## Sr4Si2O7F2 (space group P21/c)
r2SCAN shifted to the HSE06 gap results
refractive index n (λ → ∞): 1.60
electronic dielectric constant: 2.55
n at 589 nm: 1.61
optical birefringence (λ → ∞): 0.007
589 nm birefringence: 0.008
Abbe value: 67

## LiAc<sub>2</sub>FeO<sub>6</sub> (space group Fm-3m)
r2SCAN+U shifted to the HSE06 gap results
refractive index n (λ → ∞): 2.41
electronic dielectric constant: 5.80
n at 589 nm: 2.59
Abbe value: 8.0
optical absorption edge at 1 μm⁻¹ (direct transitions only): 2.96 eV
calculated onset energy in excess of the band gap E<sub>g</sub>: 0.39 eV